Simulation summary

Crystal & Symmetry & Method & Remark & Result \\
\hline
PtCoNi2Si2 & P4mm & DFT-r2SCAN & doubtful: a missing or small moment may come from starting with too little spin, or none & volume 11.9 Å3/atom \\
InAl3As3Sb & P3m1 & DFT-PBEsol & - & E_form -0.26 eV/atom \\